First-principles data

| compound | space group | method | result |
|---|---|---|---|
| Ta2OsIrGe2 | P-4m2 | DFT-PBE | volumetric mass density 13.45 g/cm³; energy relative to the most stable decomposition products 60 meV/atom; crystal binding energy relative to isolated atoms 6.92 eV per atom; N(EF) 0.88 per eV per atom |
| BaSb2O6 | P-31m | r2SCAN+rVV10 | volumetric mass density 5.63 g/cm³; energy relative to the most stable decomposition products -132 meV/atom; crystal binding energy relative to isolated atoms 4.90 eV per atom |